- TiO₂ with an amorphous structure, reaction Ti-O + CH3OH → Ti-OCH3 + H-O of one molecule with one Ti-O bond, post-reaction structure for one scissile bond (2.08 Å, chosen for a low TS), attacked Ti center bound to 5 O, leaving-group O to 2 Ti at 143° to the scissile bond: r2SCAN+rVV10 (remark: a learned potential made the glass; other bonds change too; the attacked bond doesn't fully break) Bader charge of the attacked Ti 2.34 e, Bader charge of the leaving O -1.23 e, Bader charge of the molecule's O -1.16 e, Bader charge of the transferred H 0.66 e